Computed values

compound; symmetry; system; theory; remark; result
Cr₂Te₃; R-3; in the unit cell of Ti₂Te₃; MS-B86bl; -; computed band gap 0.00 eV
ordered Cd₀.₁₂₅Mg₀.₈₇₅S₀.₇₅Se₀.₂₅; P3m1; -; r2SCAN meta-GGA; -; energy of formation -1.50 eV per atom
AuAgMo₁₆; C2/m; ε_[100] = -0.8%, uniaxial; r2SCAN meta-GGA; -; computed band gap 0.00 eV
AgBiSeTe; R-3m; -; BLYP; -; computed band gap 0.47 eV
In8As7Sb; P-4m2; +1.2% biaxial strain in the (001) plane; HSE12; -; computed smallest direct gap 0.420 eV
Pt₅Pd₃Fe; Imm2; moments aligned ferromagnetically; DFT (PBEsol); -; energy of formation -0.11 eV per atom
ZnRh₂Ca₂; Immm; -; HSE06 hybrid DFT; -; volume 20.2 Å³ per atom
Ni₆Mn₃CrNb₂; C2/m; -; DFT (PBEsol); doubtful; energy of formation -0.14 eV per atom